First-principles data

| Crystal | System | Theory | Remark | Result |
|---|---|---|---|---|
| clean W(110) surface | reaction Ta(NtBu)(NMe2)3 → C10H26N4Ta* + H* (by C-H scission; Ta(NtBu)(NMe2)3 = (tert-butylimido)tris(dimethylamido)tantalum) at a full inhibitor layer of butanethiol (bound by BuSH → C4H9S* + ½ H2; 6.1 per nm²), less one molecule per cell,, A = 1.48 nm², P = 10 Pa | transition-state theory on r²SCAN+rVV10 | not checked against measurements; from a constrained structure, not a true saddle; the final products' energy is unknown; the reference layer relaxed to a lower form; with estimated vibrations | log10 of the net rate per site in s⁻¹, ignoring competing reactions (150 °C) -33.0; log10 of the net rate per site in s⁻¹, ignoring competing reactions (250 °C) -28.0; log10 of the net rate per site in s⁻¹, ignoring competing reactions (350 °C) -24.6 |
| amorphous MoO3 with 4.1 OH per nm² (a model of molybdenum's native oxide) | tricarbonyl(trimethylenemethane)ruthenium adsorbed on a full inhibitor layer of butylphosphonic acid (bound by BuPO3H2 + OH* → PC4H10O3* + H2O; 3.4 per nm²), less one molecule per cell,, 1.46 nm² cell | transition-state theory on optB88-vdW//r²SCAN+rVV10 | not checked against measurements; a structure isn't fully relaxed; one patch of a glass that a learned potential made; the reference layer relaxed to a lower form; with estimated vibrations | Arrhenius activation energy of molecular desorption (250 °C) 0.76 eV; log10 of the rate constant of molecular desorption in s⁻¹ (150 °C) 8.4; log10 of the rate constant of molecular desorption in s⁻¹ (250 °C) 10.2; log10 of the rate constant of molecular desorption in s⁻¹ (350 °C) 11.4 |
| fluorine-functionalized amorphous HfO2 at a coverage of 6.7 F/nm² | reaction [C4H9S]* + MoO2Cl2 → Cl* + [C4H9S]MoO2Cl at a full inhibitor layer of butanethiol (bound by BuSH + F* → C4H9S* + HF; 4.2 per nm²), less one molecule per cell,, 1.19 nm² periodic slab model | HSE06-D3(BJ)//r²SCAN+rVV10 | not checked against measurements; from a constrained structure, not a true saddle; one patch of a glass that a learned potential made; the slab has a lower form; the true top may be higher | transition-state energy (relative to the separated reactants) -0.47 eV; activation barrier (from the adsorbed state) 0.65 eV |
| clean Cu(111) surface | reaction CoCp(CO)2 → Co(CO)2* + C5H5* (CoCp(CO)2 = dicarbonyl(cyclopentadienyl)cobalt) at a full inhibitor layer of aniline (bound by aniline → C6H6N* + ½ H2; 5.4 per nm²), less one molecule per cell,, A = 1.48 nm², P = 10 Pa | transition-state theory on optB88-vdW//r²SCAN+rVV10 | not checked against measurements; from a constrained structure, not a true saddle; the inhibitors move aside, over an unknown barrier; with estimated vibrations | log10 of the rate constant of the reaction from the adsorbed state in s⁻¹ (250 °C) -19.5 |
| Co native oxide surface model: wurtzite CoO(0001), 5.7 OH/nm², all bridging | inhibitor layer of bis(dimethylamino)dimethylsilane (bound by SiMe2(NMe2)2 + H* → SiC4H12N* + C2H7N), 0.7 molecules per nm² in a 1.40 nm² surface cell | r²SCAN+rVV10 | this form may be reached only by further steps | fraction of the surface covered by the molecules' van der Waals spheres 0.29; diameter of the widest opening 7.5 Å; mean height of the molecules' top atoms above the surface 4.0 Å |
| bare TiN(100) slab | reaction Ru(EtCp)2 → C14H17Ru* + H* (by C-H scission, on the surface's metal atoms; Ru(EtCp)2 = bis(ethylcyclopentadienyl)ruthenium) at a full inhibitor layer of diethyl disulfide (bound by Et2S2 → 2 C2H5S*; 2.8 per nm²), A = 1.78 nm², P = 10 Pa | transition-state theory on optB88-vdW//r²SCAN+rVV10 | not checked against measurements; from a constrained structure, not a true saddle; its electronic state is in doubt; with estimated vibrations | Arrhenius activation energy of the reaction from the adsorbed state (250 °C) 2.75 eV; log10 of the rate constant of the reaction from the adsorbed state in s⁻¹ (250 °C) -13.0; log10 of the reaction probability per collision (250 °C) -24.3 |
| AlN(0001), with NH2 on three in four of the top Al atoms and NH3 on the rest, carrying the product of N-H* + MoO2(acac)2 → N-MoO(OH)(acac)2* | H2 adsorbed, 1.00 nm² cell | optB88-vdW//r²SCAN+rVV10 | not checked against measurements; the polar slab has an unscreened field; the precursor's own reaction is doubtful; the reference surface relaxed to a lower form | molecular adsorption energy (negative if bound) -0.17 eV |
| α-cristobalite SiO2(101) with 4.9 OCH3 per nm² | reaction Ru(tmm)(CO)3 → Ru(tmm)(CO)2* + CO (Ru(tmm)(CO)3 = tricarbonyl(trimethylenemethane)ruthenium), 1.63 nm² cell, gas at 10 Pa | transition-state theory on ωB97M-V//r²SCAN+rVV10 | r2SCAN+rVV10 missed its lab check on sticking probabilities | Arrhenius activation energy of the reaction from the adsorbed state (250 °C) 1.65 eV; log10 of the rate constant of the reaction from the adsorbed state in s⁻¹ (250 °C) -3.0; log10 of the reverse rate constant in s⁻¹ (250 °C) 7.4; log10 of the reaction probability per collision (250 °C) -15.6 |